Ba2CaH6 in Pnma, no. 62, cesium atom occupying a barium lattice site / r2SCAN+rVV10, against HSE06's band edges / donor level below the CBM 1.75 eV / acceptor CTL w.r.t. VBM 1.80 eV / deepest defect transition level, from the nearer of the VBM and CBM 1.75 eV
gallium telluride in R3m, no. 160, interstitial hydrogen atom / r2SCAN+rVV10, against HSE06's band edges / donor level below the CBM 0.78 eV / acceptor CTL w.r.t. VBM 0.20 eV / deepest defect transition level, from the nearer of the VBM and CBM 0.20 eV / E_f(H_i⁺, E_F = E_VBM) 1.51 eV
Y4O4TeF2 in I4/mmm, no. 139, interstitial hydrogen atom / r2SCAN, against HSE06's band edges / donor level below the CBM 1.17 eV / acceptor CTL w.r.t. VBM 0.50 eV / deepest defect transition level, from the nearer of the VBM and CBM 0.50 eV / E_f(H_i⁺, E_F = E_VBM) 1.34 eV
Cu2BeGeS4 in I-42m, no. 121, interstitial hydrogen atom / r2SCAN+rVV10, against HSE06's band edges / donor level below the CBM 0.58 eV / acceptor CTL w.r.t. VBM 0.97 eV / deepest defect transition level, from the nearer of the VBM and CBM 0.58 eV / E_f(H_i⁺, E_F = E_VBM) 1.19 eV
PbHfO3 in P21/c, N on O's site / r2SCAN+rVV10, against HSE06's band edges / donor level below the CBM 2.42 eV / dopant acceptor level above the VBM 1.24 eV / deepest defect transition level, from the nearer of the VBM and CBM 1.24 eV
LaIrO3 in Pnma, interstitial H / r2SCAN, against HSE06's band edges / donor level below the CBM 1.14 eV / deepest defect transition level, from the nearer of the VBM and CBM 1.14 eV / acceptor CTL w.r.t. VBM 1.16 eV / E_f(H_i⁺, E_F = E_VBM) 0.87 eV
GaAl3O6 in Pc, interstitial F / r2SCAN, against HSE06's band edges / donor level below the CBM 3.05 eV / acceptor CTL w.r.t. VBM 3.21 eV / deepest defect transition level, from the nearer of the VBM and CBM 3.05 eV
SrLa2TaS6Cl in P2_1, no. 4, calcium atom occupying a lanthanum lattice site / r2SCAN, against HSE06's band edges / donor level below the CBM 1.61 eV / acceptor CTL w.r.t. VBM 0.94 eV / deepest defect transition level, from the nearer of the VBM and CBM 0.94 eV / E_peak of the acceptor emission 1.31 eV / classical barrier for nonradiative carrier capture 0.71 eV
In4Sb2S9 in P-3c1, no. 165, interstitial hydrogen atom / r2SCAN, against HSE06's band edges / donor level below the CBM 0.50 eV / deepest defect transition level, from the nearer of the VBM and CBM 0.50 eV / acceptor CTL w.r.t. VBM 0.96 eV / E_f(H_i⁺, E_F = E_VBM) 0.27 eV
double perovskite Sr2CaWO6 in P2_1/c, no. 14, interstitial ruthenium atom / r2SCAN, against HSE06's band edges / donor level below the CBM 1.38 eV / deepest defect transition level, from the nearer of the VBM and CBM 2.26 eV
pyrochlore indium disilicate, interstitial hydrogen atom / a hydrogen-like model (on r2SCAN's band mass) (remark: a hydrogen-like estimate) / donor level below the CBM 0.01 eV / deepest defect transition level, from the nearer of the VBM and CBM 0.01 eV
HfSnS3 in Pnma, interstitial H / r2SCAN+rVV10, against HSE06's band edges / donor level below the CBM 0.39 eV / acceptor CTL w.r.t. VBM 1.28 eV / deepest defect transition level, from the nearer of the VBM and CBM 0.39 eV
zinc-blende gallium nitride, silicon atom occupying a gallium lattice site / a hydrogen-like model (on r2SCAN's band mass) (remark: a hydrogen-like estimate) / donor level below the CBM 0.03 eV / deepest defect transition level, from the nearer of the VBM and CBM 0.03 eV
N-phase sodium niobate, interstitial hydrogen atom / r2SCAN, against HSE06's band edges / donor level below the CBM 0.24 eV / acceptor CTL w.r.t. VBM 4.06 eV / deepest defect transition level, from the nearer of the VBM and CBM 0.24 eV / E_f(H_i⁺) at the VBM referenced to H2(g) -2.23 eV
TaAg3Po4 in P-43m, no. 215, interstitial hydrogen atom / r2SCAN+rVV10, against HSE06's band edges / donor level below the CBM 1.43 eV / acceptor CTL w.r.t. VBM 0.39 eV / deepest defect transition level, from the nearer of the VBM and CBM 0.39 eV / E_f(H_i⁺, E_F = E_VBM) 1.52 eV
delafossite copper gallium oxide, interstitial hydrogen atom / r2SCAN, against HSE06's band edges / donor level below the CBM 1.23 eV / acceptor CTL w.r.t. VBM 2.37 eV / deepest defect transition level, from the nearer of the VBM and CBM 1.22 eV / E_f(H_i⁺, E_F = E_VBM) 0.36 eV